compound & symmetry & functional & mixing energy relative to HfZr$_{2}$Se$_{6}$ and HfZr$_{2}$S$_{6}$ in the P$\bar{3}$1m structure [meV atom⁻¹] \\
\hline
HfZr2SeS5 & Cm & HSE06+D3 & 1.177 \\